Computed values

Task: estimate the PBEsol result for neutral sulfur on the selenium site (S_Se) in a sheet of NbWS3Se (36-atom cell) (remark: doubtful).
Answer: work function 5.87 eV

Q: What does PBEsol+DMFT give for a palladium dopant on a copper site (Pd_Cu) in CuO (P42/mmc, No. 131) (12.5% Pd)?
A: The largest lasting moment of a d shell in the paramagnet is 0.856 μB and the largest instantaneous moment of a d shell is 0.951 μB.

Task: estimate the PBEsol result for Al2ZrO5 (Cmcm).
Answer: hole mass (harmonic mean over directions) 1.132 m_e

Task: estimate the MS-B86bl result for the (010) surface of ZrRhAs (Pnma) (7.8 Å film).
Answer: work function 4.05 eV

Task: estimate the r2SCAN result for a lead dopant on an antimony site (Pb_Sb) in Na2ScSbTe4 (P2/m, No. 10) (1 in 4).
Answer: lattice constant a 7.573 Å, lattice constant b 4.315 Å, lattice constant c 7.901 Å, mean distance from the doped site to its 6 nearest neighbours 3.178 Å and change in volume per atom 0.558 %

Task: estimate the rMS-RPBEl result for a rhodium dopant on a cobalt site (Rh_Co) in Co3Si (P63/mmc, No. 194) (1 in 18).
Answer: density of states within about 0.4 eV of the Fermi level 0.942 states/eV per atom

Q: What does SevenNet-l3i5 (machine-learned potential) give for La4Y4Bi3Sb (I4mm, No. 107)?
A: The formation energy is -0.77 eV/atom.

Task: estimate the r2SCAN result for the (110) surface of Fe3Co2Ni3 (P4mm) (3.4 Å film).
Answer: magnetic moment 1.94 μB/atom